Computed values

Compound, System, Functional, Remark, Depth of the bulk conduction band minimum below the mean vacuum level of the two faces [eV]
unsupported (010) nanosheet comprising 6 cationic layers of orthorhombic Pca21-ZrO₂, "polar axis c, with 1 × (O replaced by 2 F) on each face per 27 Å² cell", HSE06 on r2SCAN+rVV10 geometries, not checked against measurements; the k-mesh can miss a band edge, 4.19